{"compound": "trigonal ZrSeTe", "space_group": "P3m1", "system": "2D form, 5 layers thick", "method": "LDA (VWN)", "density of states within about 0.2 eV of the Fermi energy [states/eV per atom]": 0.268}